r²SCAN+rVV10 run on Sn6SbSe3S2 in C2/m finished: nearest-neighbour Sn–S distance = 2.84 Å, nearest-neighbour Sn–Se distance = 2.86 Å, nearest-neighbour Sn–Sb distance = 3.00 Å
r²SCAN+U+rVV10 run on AuMnRbCl6 in C2 finished: nearest-neighbour Au–Cl distance = 2.30 Å, nearest-neighbour Mn–Cl distance = 2.37 Å, nearest-neighbour Rb–Cl distance = 3.22 Å
r²SCAN+rVV10 run on Rb2CeSnS4 in P2/m finished: nearest-neighbour Ce–S distance = 2.71 Å, nearest-neighbour Sn–S distance = 2.87 Å, nearest-neighbour Rb–S distance = 3.27 Å
r²SCAN+U run on FeCoCaF6 in P4_2nm finished: nearest-neighbour Co–F distance = 2.02 Å, nearest-neighbour Fe–F distance = 2.03 Å, nearest-neighbour Ca–F distance = 2.20 Å
r²SCAN+rVV10 run on P3BrCl14 in I4/m finished: nearest-neighbour P–Cl distance = 1.96 Å, nearest-neighbour Br–Cl distance = 3.40 Å
r2SCAN meta-GGA run on Rh5Mg2Si2As in P4/mbm finished: nearest-neighbour Rh–Si distance = 2.34 Å, nearest-neighbour Rh–As distance = 2.64 Å, nearest-neighbour Mg–Si distance = 2.66 Å
r2SCAN meta-GGA run on La2Rh2Au3 in C2/m finished: Rh–Rh nearest-neighbor distance = 2.62 Å, nearest-neighbour La–Rh distance = 2.68 Å, nearest-neighbour Rh–Au distance = 2.78 Å
r²SCAN+rVV10 run on TbGdCl6 in C2 finished: nearest-neighbour Tb–Cl distance = 2.65 Å, nearest-neighbour Gd–Cl distance = 2.67 Å